CdO₂Sr (Pnma, No. 62) was studied in DD-r2SCANH with spin-orbit coupling, where its excess of the least direct gap over the band gap by DD-r2SCANH equals 0.08 eV.
Within DD-r2SCANH with spin-orbit coupling, orthorhombic Ti<sub>2</sub>SnO<sub>6</sub> (titanium tin oxide) (Pbcn, No. 60) is found to have an excess of the least direct gap over the band gap by DD-r2SCANH of 0.17 eV.
Within DD-r2SCANH with spin-orbit coupling, tetragonal GaHf<sub>2</sub>TaO<sub>8</sub> (gallium hafnium tantalum oxide) (I-42m, No. 121) is found to have an excess of the least direct gap over the band gap by DD-r2SCANH of 0.14 eV.
Within DD-r2SCANH with spin-orbit coupling, monoclinic ordered K<sub>0.5</sub>Na<sub>0.5</sub>Cu<sub>3</sub>S<sub>2</sub> (Cm, No. 8) is found to have an excess of the least direct gap over the band gap by DD-r2SCANH of 0.09 eV.
Within DD-r2SCANH with spin-orbit coupling, triclinic Bi<sub>3</sub>NbO<sub>7</sub> (bismuth niobium oxide) (P-1, No. 2) is found to have an excess of the least direct gap over the band gap by DD-r2SCANH of 0.15 eV.
orthorhombic In<sub>2</sub>CdSiN<sub>4</sub> (Pmn2<sub>1</sub>, No. 31) was studied in DD-r2SCANH with spin-orbit coupling, where its excess of the least direct gap over the band gap by DD-r2SCANH equals 0.29 eV.
cubic SrGeO<sub>3</sub> (strontium germanate) (Pm-3m, No. 221) was studied in DD-r2SCANH with spin-orbit coupling, where its excess of the least direct gap over the band gap by DD-r2SCANH equals 0.69 eV.
hexagonal FrH (francium hydride) (P6<sub>3</sub>/mmc, No. 194) was studied in DD-r2SCANH with spin-orbit coupling, where its excess of the least direct gap over the band gap by DD-r2SCANH equals 0.32 eV.
Within DD-r2SCANH with spin-orbit coupling, cubic Y<sub>2</sub>Zr<sub>2</sub>O<sub>7</sub> (yttrium zirconate) (Fd-3m, No. 227) is found to have an excess of the least direct gap over the band gap by DD-r2SCANH of 0.02 eV.
rhombohedral Mg<sub>2</sub>Mo<sub>3</sub>O<sub>8</sub> (magnesium molybdenum oxide) (R3m, No. 160) was studied in DD-r2SCANH with spin-orbit coupling, where its excess of the least direct gap over the band gap by DD-r2SCANH equals 0.00 eV.
rhombohedral AlMgAsSe (R3m, No. 160) was studied in DD-r2SCANH with spin-orbit coupling, where its excess of the least direct gap over the band gap by DD-r2SCANH equals 0.08 eV.
Within DD-r2SCANH with spin-orbit coupling, rhombohedral GaN (gallium nitride) (R3m, No. 160) is found to have an excess of the least direct gap over the band gap by DD-r2SCANH of 0.00 eV.
Within DD-r2SCANH, orthorhombic Be<sub>2</sub>B<sub>2</sub>O<sub>5</sub> (Ima2, No. 46) is found to have an excess of the least direct gap over the band gap by DD-r2SCANH of 0.30 eV.
Within DD-r2SCANH with spin-orbit coupling, trigonal MoBS<sub>3</sub> (P-3m1, No. 164) is found to have an excess of the least direct gap over the band gap by DD-r2SCANH of 0.72 eV.
Within DD-r2SCANH, anatase titanium dioxide is found to have an excess of the least direct gap over the band gap by DD-r2SCANH of 0.35 eV.
rhombohedral ordered MgSe<sub>0.5</sub>S<sub>0.5</sub> (R-3m, No. 166) was studied in DD-r2SCANH with spin-orbit coupling, where its excess of the least direct gap over the band gap by DD-r2SCANH equals 0.91 eV.